{"formula": "Mo(110) (clean surface)", "case": "surface Mo atom (bonded to 10 Mo, and to Cl of the adsorbate; level with the adsorbate-free surface's top heavy atom; one of 3 alike) beside reacted HCl (split into Cl (on Mo) and H (on Mo)), at a coverage of 0.89/nm²", "xc": "r2SCAN on r2SCAN+rVV10 geometries", "remark": "other products may be lower", "Bader atomic charge q(Mo) in the electronic ground state [e]": 0.11, "final-state Bader charge of Mo, including the core-hole charge [e]": -0.31}
{"formula": "pseudomorphic Co/Ag(111)", "xc": "r2SCAN+rVV10", "biaxial misfit strain relative to the film's own hcp (0001) plane (tensile positive) [%]": 17.0}